Formula  Space group  System  Theory  Remark  Result  observed
Li4O5Se  C2/c, monoclinic  absolute temperature 300 K  r2SCAN  -  lattice thermal conductivity within one 100 nm grain (a) 7.5 W/(m K); lattice thermal conductivity within one 100 nm grain (b) 4.1 W/(m K); lattice thermal conductivity within one 100 nm grain (c) 5.0 W/(m K)  -
Bi4O11V2  P-1, triclinic  -  r2SCAN  -  static dielectric constant 42.4  Bi4O11V2 (phase not stated): static permittivity = 63 (made by combustion synthesis)
As2CoCu2O8  P-1, triclinic  -  r2SCAN+U and HSE06  -  strongest infrared line 702 cm-1; strongest infrared line's intensity 1566 km/mol; total infrared intensity 7157 km/mol; highest polar longitudinal frequency 927 cm-1  -
orthorhombic FeLuO3  Pnma, orthorhombic  absolute temperature 600 K  r2SCAN+U  -  lattice thermal conductivity (a) 2.6 W/(m K); lattice thermal conductivity (b) 2.4 W/(m K); lattice thermal conductivity (c) 2.5 W/(m K)  -
Cd2Si2AsP3  C2  electrons  HSE06 + SOC  -  Seebeck coefficient at 300 K (doping 1e+18 per cm³) -361 μV/K; Seebeck coefficient at 300 K (doping 1e+19 per cm³) -176 μV/K; Seebeck coefficient at 300 K (doping 1e+20 per cm³) -71 μV/K  -
NiAs-type MoN  P6_3/mmc, hexagonal  Mo 3d core-level photoemission, reference: molybdenum, in space group 229  r2SCAN  -  binding energy from the Fermi level 228.53 eV; binding energy shift 0.63 eV; initial state part of the shift 0.84 eV; screening part of the shift -0.21 eV  -
ordered Sr0.2Ca0.8Te  I4/mmm, tetragonal  hole carriers  HSE06 + SOC  -  Seebeck coefficient at 600 K (doping 1e+18 per cm³) 536 μV/K; Seebeck coefficient at 600 K (doping 1e+19 per cm³) 339 μV/K; Seebeck coefficient at 600 K (doping 1e+20 per cm³) 156 μV/K; Seebeck coefficient at 600 K (doping 1e+21 per cm³) 46 μV/K  -
orthorhombic BaNb2O6  C222_1, orthorhombic  -  r2SCAN  -  hole Frohlich coupling 6.28; mean longitudinal polar phonon 70 meV  -
Cs2F3Rb  I4/mmm, tetragonal  -  r2SCAN  without LO-TO splitting  highest zone-center phonon frequency 201 cm-1  -
MgHgTe2  R3m  -  r2SCAN+rVV10 and r2SCAN  signs depend on the cell's orientation  piezoelectric strain coefficient (d15) -2.6 pC/N; piezoelectric strain coefficient (d22) 4.1 pC/N; piezoelectric strain coefficient (d31) 2.5 pC/N; piezoelectric strain coefficient (d33) -5.5 pC/N  -
NaCl-type NNd  -  n-type carriers  HSE06  -  Seebeck coefficient at 600 K (doping 1e+18 per cm³) -470 μV/K; Seebeck coefficient at 600 K (doping 1e+19 per cm³) -304 μV/K; Seebeck coefficient at 600 K (doping 1e+20 per cm³) -132 μV/K  -
AsNa3  P6_3/mmc, hexagonal  -  r2SCAN + SOC  The undoped crystal's own electrons and holes change the coefficient by 10 μV/K or more up to 10¹⁸ per cm³ at 600 K and up to 10¹⁹ at 900 K, and the second set's often at heavier doping and lower temperature too. Those values, of which some even have their sign reversed, hang on the gap, and on giving electrons and holes the same relaxation time. r2SCAN usually makes a gap too narrow. HSE06 gives these bands a gap of 0.66 eV  undoped Seebeck coefficient with scattering by density of states (600 K) -464 μV/K; undoped Seebeck coefficient with scattering by density of states (900 K) -288 μV/K  -